Crystal; Symmetry; Case; Theory; Remark; net magnetization [μB per atom]
NiZrO3; No. 148; +1% (10-10) biaxial strain; r²SCAN; -; 0.40
Sm3CoSn; Pm-3m; on the lattice of La3CoSn; PBEsol; doubtful; 3.38
Eu2O2Se; No. 164; -; PBEsol+SOC; -; 2.39
Ge2MnSe4; No. 166; at 3 gigapascals; LDA; -; 0.38
CsCl-type MnRh; -; -; PBEsol+SOC; -; 2.04
CrCoPd2; No. 123; -; r²SCAN; doubtful; 1.41
MnFe2Ge3; No. 65; -; HSE06; -; 1.42
CuMnSb; No. 129; -; PBEsol+SOC; -; 0.61
FePd2Al3; P-3m1; -; PBEsol; not the ground state; 0.20
CoAlGe; No. 129; -; WC; -; 0.14
PtCo2Pd; No. 99; in the unit cell of FeCo2Pd; AM05; -; 0.98
MnPdNi2; C2/m; -; r²SCAN+rVV10; -; 1.36